DFT results

Si3H8(ads) → SiH3SiH2SiH2(ads) + H(ads) on tetragonal WSi2(112) (Si termination, Si precoverage 9.6 nm⁻²), 1.24 nm² cell | harmonic transition-state theory on RPBE//rev-vdW-DF2 (remark: the surface itself rearranges) | log10 of the reverse reaction rate per site in s⁻¹ at unit coverages and 300 °C 1.1
bare Nb(110) slab, surface Nb atom (bonded to 10 Nb, and to Mo and 2 Cl of the adsorbate; level with the adsorbate-free surface's top heavy atom; one of 4 alike) beside the adsorbed product of the step MoCl5 → MoCl4* + Cl*, coverage 0.81 per nm² | r²SCAN on r²SCAN+rVV10 geometries (remark: the product may have lower forms) | Nb Bader charge (ground state) 0.34 e | final-state Bader charge of Nb, including the core-hole charge -0.23 e | range (max − min) of Nb 3d5/2 shifts over like atoms in the initial-state approximation 0.39 eV